First-principles data

crystal, symmetry, expt., theory, total (electronic + ionic) dielectric constant
willemite-II Si3N4, I-43d, Si3N4 (amorphous): static permittivity 7 (low-frequency), PBEsol, 9